First-principles data

When AlPtMn2 (No. 62) is calculated with DFT (r2SCAN), the net magnetic moment is 0.04 μB/atom.
We ran DFT (r2SCAN) on CaSiO2 (P21) and found that its net magnetic moment is 0.00 μB/atom.
We ran DFT (r2SCAN) on Rh3F4 (No. 1) (remark: the magnetic order is undecided) and found that its net magnetic moment is 0.03 μB/atom.
When Fr2AgBiBr6 (Fm-3m) is calculated with HSEsol, the net magnetic moment is 0.00 μB/atom.